Boltzmann transport with scattering in proportion to the density of states (r2SCAN's bands fitted to HSE06's, with spin-orbit coupling) gives tetradymite (Bi2Te2S) (R-3m) (temperature: 600, bands: hse06, doping: 20) a thermopower at 600 K for electron doping of 10²⁰ cm⁻³ in the DOS scattering model of -14 uV/K and a thermopower at p = 10²⁰ cm⁻³ and T = 600 K with a scattering rate proportional to the density of states of 48 uV/K.

Boltzmann transport with scattering in proportion to the density of states (r2SCAN's bands fitted to HSE06's, with spin-orbit coupling) gives kochkarite (PbBi4Te7) (temperature: 600, bands: hse06, doping: 20) a thermopower at 600 K for electron doping of 10²⁰ cm⁻³ in the DOS scattering model of -105 uV/K and a thermopower at p = 10²⁰ cm⁻³ and T = 600 K with a scattering rate proportional to the density of states of 108 uV/K.